According to Stillinger-Weber (force field), Hg2Zn3S2Te3 [#160] (-1% biaxial strain in the (10-10) plane) has an elastic strain energy of 1.659 meV atom⁻¹ and an average in-plane stress (tensile positive) of -1.012 GPa.
According to r2SCAN+D3(BJ), CdHg3O4 [Pm] (+2% biaxial strain in the (010) plane, other dimensions held) has an elastic strain energy of 7.376 meV atom⁻¹ and an average in-plane stress (tensile positive) of 3.576 GPa.